DFT results

Crystal & System & Functional & Remark & Peak cross-section of the O K-edge absorption (1st of 3 peaks) [Mb] & Peak cross-section of the O K-edge absorption (2nd of 3 peaks) [Mb] & Peak cross-section of the O K-edge absorption (3rd of 3 peaks) [Mb] \\
\hline
InGaZnO4 quenched into the amorphous state at 3 K ps⁻¹ & O atom (neighbours Zn at 1.97 Å (which has 4 O), In at 2.23 Å (6 O), In at 2.26 Å (6 O), In at 2.27 Å (6 O)), quenched structure 4, no defects, broadening of 1 eV, energy axis shifted so the ZnO peak matches experiment & LAK with a full core hole on r²SCAN geometries & not checked against measurements; a learned potential made the glass & 1.21 & 0.70 & 0.64 \\